r²SCAN run on PtCaAs2O8 [C2/m, no. 12] finished: formation energy from the elements = -1.5 eV/atom
DFT-LDA run on magnesium silicon arsenide [Cm, no. 8] finished: formation energy from the elements = -0.2 eV/atom
r2SCAN+D3(BJ) run on CdBeSSe [Pmc21, no. 26] finished: formation energy from the elements = -0.9 eV/atom
BLYP run on Al6In2AgZn [Amm2, no. 38] (remark: doubtful: it includes the strain energy of another functional's geometry) finished: formation energy from the elements = 0.0 eV/atom
RPA@r2SCAN run on Ti3Si [Pm-3n] (remark: doubtful: it includes the strain energy of another functional's geometry) finished: formation energy from the elements = -0.4 eV/atom
r2SCAN+rVV10 run on BiGa2Rh4Ta4Sb [I-4, no. 82] finished: formation energy from the elements = -0.4 eV/atom
AM05 run on Pt2CuGa [P4/mmm] finished: formation energy from the elements = -0.5 eV/atom
GGA-PBEsol run on AlCu3S4 [I-42m, no. 121] finished: formation energy from the elements = -0.5 eV/atom
r2SCAN+rVV10 run on CdPb4Se2Te3 [R3m, no. 160] finished: formation energy from the elements = -0.5 eV/atom
HSE06+D3(BJ) run on Ba2CuZn [R3m] finished: formation energy from the elements = 0.0 eV/atom
GGA-PBEsol run on Cd4STe3 [Pmm2, no. 25] finished: formation energy from the elements = -0.4 eV/atom
GGA-PBEsol run on OsBa2O6 [P-3m1, no. 164] finished: formation energy from the elements = -2.0 eV/atom
HSE run on VTa2ZrSi2 [Cm, no. 8] (remark: doubtful: it includes the strain energy of another functional's geometry) finished: formation energy from the elements = -0.6 eV/atom
mBEEF run on Cu5InGe [P4/mmm] (remark: doubtful: it includes the strain energy of another functional's geometry) finished: formation energy from the elements = 0.0 eV/atom
r2SCAN+D3(BJ)-ATM run on AlIn4P5 [I-4m2, no. 119] (remark: doubtful: it includes the strain energy of another functional's geometry) finished: formation energy from the elements = -0.4 eV/atom
GGA-PBEsol run on Ag2ScGaSSe3 [P1] finished: formation energy from the elements = -0.7 eV/atom